Within HSE06-D3(BJ)//r2SCAN+rVV10, the reaction Hf* + F* + CH3OH(g) → Hf(OCH3)* + HF(g) at a top Hf atom (originally bonded to 6 F; already out on the surface, 6.3 Å from its lattice site) on fluorinated (-111)-oriented slab of monoclinic HfO2 with 18.3 × 10¹⁴ fluorine atoms per cm² (in a rebuilt form of the surface, 1.31 nm² cell) (remark: not checked against measurements; includes a rearrangement of the surface; the surface has many rebuilt forms, and lower ones may exist; the surface is metastable, as it has a lower form) is found to have a ligand uptake energy (negative = exothermic) of 0.07 eV.
The reaction YI2* + F* + HI(g) → YI3* + HF(g) at a top Y atom (originally bonded to 8 F) on (010)-oriented YF3 surface (1.66 nm² cell) was studied in HSE06-D3(BJ)//r2SCAN+rVV10 (remark: not checked against measurements), where its ligand uptake energy (negative = exothermic) equals -0.02 eV.
Within ωB97M-V//r2SCAN+rVV10, the reaction La* + PEt3(g) → La(PEt3)* at a top La atom (originally bonded to 8 Cl) on (10-10)-oriented LaCl3 surface (1.96 nm² cell) (remark: not checked against measurements) is found to have a ligand uptake energy (negative = exothermic) of -1.43 eV.
Within rev-vdW-DF2//r2SCAN+rVV10, the reaction Sn(C2H5)2* + F* + C2H6(g) → Sn(C2H5)3* + HF(g) at a top Sn atom (originally bonded to 5 O and 1 F) on fluorinated rutile SnO2(110), with 9.3 F per nm² (1.29 nm² cell) (remark: not checked against measurements; a state may be metastable; sensitive to the slab's thickness) is found to have a ligand uptake energy (negative = exothermic) of 1.57 eV.